[DFT (PBEsol)] LaRhGa in P4/nmm, (100) surface, 4.3 Å film: electron work function = 3.4 eV
[DFT (PBEsol)] MgMnAu2 in Fm-3m: elastic stiffness c12 = 107.9 GPa, elastic stiffness c44 = 71.73 GPa, max. atomic spin moment ms = 3.940 μ_B, Poisson's ratio νH in the Hill approximation = 0.365
[DFT (r2SCAN)] CdMg3Zn2Te6 in Cm: effective mass of electrons = 0.17 m_e
[DFT (PBEsol)] K5AuP2(11-20) in R-3m, thickness t = 13.9 Å: surface formation energy = 0.4 J/m2
[GFN1-xTB (tight binding)] Pb5STe2Se2 in Imm2: highest Γ-point phonon frequency of the simulation cell = 260.3 1/cm
[DFT (PBEsol)] Sc2PdPt3Zn3 in Cm: formation energy = -0.8 eV/atom
[PET-MAD-S 1.6 (machine-learned potential)] Sr2Mg6Sn3 in P-62m, (10-10) surface, 22.4 Å film: surface formation energy = 0.6 J/m2
[rSCAN] BiTaO4 in P-1, Ru substituting for Ta (site 1 of 2), 1 in 4 (remark: doubtful: differences from other cells or methods may come from unequal k-meshes, smearings or other settings): max. atomic spin moment ms = 1.935 μ_B
[DFT (r2SCAN)] magnesium metasilicate post-perovskite, Ga(Si), 1/6 substitution: total magnetization of the cell = 1 μ_B, max. atomic spin moment ms = 0.106 μ_B
[DFT (r2SCAN)] NiPtBi2(11-20) in P-3m1, thickness t = 4.3 Å: surface formation energy = 0.5 J/m2
[r2SCAN+SOC] PtB (platinum monoboride) in P-3m1, (10-10) slab, thickness t = 15.9 Å: electron work function = 5.5 eV
[DFT (PBEsol)] Lu3TaO7 in C2221, Ti(Lu) (7-fold site), 1/12 substitution (remark: doubtful): calculated largest energy gap near the Fermi level = 2.903 eV
[r2SCAN0] Ba2V3O9 in P21, Bi(V) (site 3 of 3), 1/6 substitution: calculated largest energy gap near the Fermi level = 3.263 eV, calculated HOMO-LUMO energy gap ΔEHL = 3.263 eV, total magnetization of the cell = 0.000 μ_B, max. atomic spin moment ms = 0.000 μ_B
[hybrid DFT (HSE06)] Mg3MoO6 in R-3: calculated largest energy gap near the Fermi level = 3.823 eV, calculated HOMO-LUMO energy gap ΔEHL = 3.823 eV
[hybrid DFT (HSE06)] PdRh2Se4 in I41/amd, neutral V(Pd), pure-element reservoirs, 28-atom supercell (remark: doubtful: it includes the strain energy of another functional's geometry): energy of formation = 1.2 eV
[hybrid DFT (HSE06)] PbTe3(100) in P4/nmm, thickness t = 13.4 Å: DOS within ~0.2 eV of EF = 0.110 states/eV per atom
[hybrid DFT (HSE06)] FrLiWO4 in I-4, neutral O(i), pure-element reservoirs, 28-atom supercell: energy of formation = 2.5 eV
[hybrid DFT (HSE06)] NbNiSn in F-43m, neutral V(Nb), 24 atoms per supercell: DOS within ~0.4 eV of EF = 0.459 states/eV per atom
[DFT (PBEsol)] MgCu2 in P63/mmc, Ag(Mg), 1/12 substitution: substitutional energy = 0.4 eV
[rVV10] ordered HfS1.6Se0.4 in C2/m: volume per atom = 23 Å3/atom
[DFT (PBEsol)] NbMoCo4 in P-3m1: unit-cell parameter a = 4.655 angstrom, unit-cell parameter c = 7.617 angstrom, crystal density = 9.866 g cm⁻³, nearest-neighbor distance averaged over all atoms = 2.434 angstrom, minimum atomic pair distance r_min = 2.307 angstrom
[DFT (PBEsol)] α-YDS, neutral V(O) (site 4 of 14), 44 atoms per supercell: calculated largest energy gap near the Fermi level = 3.001 eV, calculated HOMO-LUMO energy gap ΔEHL = 3.001 eV
[optB88-vdW] ordered Ta0.5Nb0.5Mo in P4/mmm: calculated Eg = 0.0 eV
[rVV10] Sc3Hf3MnTe2 in P-62m: bulk modulus K = 85 GPa
[DFT (PBEsol)] SiC2N4 in Pn-3m, W(Si), 1/8 substitution: unit-cell parameter a = 6.731 angstrom, mean dopant-site bond length (CN = 4) = 1.900 angstrom, relative variation of the volume per atom = 2.819 %
[DFT (PBEsol)] ScPdAg in Cmcm, neutral V(Sc), pure-element reservoirs, 36-atom supercell: energy of formation = 2.8 eV
[DFT (PBEsol)] WMn2Ga in P4/mmm: bulk modulus K = 244 GPa
[DFT (PBEsol)] MnCo6P4 in P-6m2: elastic stiffness c13 = 176.1 GPa, elastic stiffness c33 = 348.1 GPa, elastic stiffness c44 = 108.8 GPa, max. atomic spin moment ms = 3.535 μ_B, Poisson's ratio νH in the Hill approximation = 0.307
[optB88-vdW] Y2Pd3AgAl4 in C222: DOS within ~0.4 eV of EF = 0.607 states/eV per atom
[DFT (PBEsol)] pyrite-type iron ditelluride(001) in Pa-3, thickness t = 15.4 Å: VBM depth below vacuum = 4.6 eV
[DFT (PBEsol)] UPt2Sn in P63/mmc, (11-20) surface, 4.1 Å film: nearest-neighbor distance averaged over all atoms = 2.639 angstrom, film thickness (nucleus to nucleus) = 2.357 angstrom, minimum atomic pair distance r_min = 2.608 angstrom
[DFT (r2SCAN)] zinc-blende aluminium arsenide(110), thickness t = 4.0 Å: electron affinity χ = 3.6 eV; vs experimental value: AlAs (F-43m): electron affinity 3.5 eV (approximate value)